Simulation summary

Crystal; Symmetry; Case; measured; Functional; Formation energy [eV per atom]
orthorhombic In2AlN3; Cmc2_1; -; -; r2SCAN; -0.60
rhombohedral MgPSe3; R-3; -; -; PBE; -0.62
tetragonal SrCoN; P4_2/mmc; -; -; r2SCAN; -0.58
Li2BeSiO4; Pmn21; -; -; r2SCAN; -2.79
monoclinic Ca3C3Cl2; C2/m; -; -; r2SCAN+rVV10; -1.21
TlBi2O4Br; P4/mmm; -; -; r2SCAN; -1.14
trigonal Na2ThN2; P-3m1; -; -; r2SCAN; -0.87
tetragonal sodium selenide; P4/nmm; spin polarisation off; Na2Se (CaF2 type, Fm-3m): formation enthalpy = -82 kcal/mol (298 K); PBE; -1.01
cubic MgTaFe4; F-43m; -; -; r2SCAN; 0.03
rhombohedral CdMnO3; R-3; -; -; PBE; -1.45
monoclinic strontium metaborate; C2/c; -; -; r2SCAN+rVV10; -2.95
tetragonal NaAuTe2; P4/mbm; -; -; r2SCAN+rVV10; -0.42
tetragonal dicobalt boride; I4/mcm; -; -; r2SCAN; -0.18
double perovskite LiLa2RuO6; -; -; -; PBEsol; -2.52
TlI-type thallium bromide; -; -; TlBr (Pm-3m): formation enthalpy = -41.2 kcal/mol (298 K); PBE; -0.86
rhombohedral Mn5SbTe8; R-3m; -; -; r2SCAN+rVV10; -0.40
tetragonal Ti2Ru4ZnAl; P4/mmm; -; -; r2SCAN; -0.60
monoclinic CsAg2ICl2; P2_1/m; -; -; r2SCAN+rVV10; -1.10
monoclinic LiFe2F7; C2/c; -; -; r2SCAN+U; -2.73
hexagonal stannous chloride; P6_3/m; -; SnCl2 (Pnma): formation enthalpy = -325 kJ/mol (298 K); r2SCAN+rVV10; -1.21
orthorhombic MnCrO3; Ibca; -; -; r2SCAN+U; -2.19
monoclinic chromium(II,III) fluoride; C2/c; -; -; r2SCAN+rVV10; -2.94
monoclinic indium telluride chloride; P2_1/c; -; -; r2SCAN+rVV10; -0.88
Ta7Te4; Amm2; -; -; r2SCAN+rVV10; -0.07